| Crystal | Space group | System | Method | Remark | Result |
|---|---|---|---|---|---|
| hexagonal Sr3NBi | P63/mmc | (11-20) facet, 14.5-Å-thick slab | N12 | doubtful: it includes the strain energy of another functional's geometry | surface energy γ 0.62 J/m^2 |
| tetragonal Pd2Mg4Sr | P42/mnm | neutral Pd vacancy (V_{Pd}), calculated in a cell of 28 atoms | DFT (PBEsol) | - | density of states within about 0.4 eV of the Fermi energy 0.448 states/eV per atom |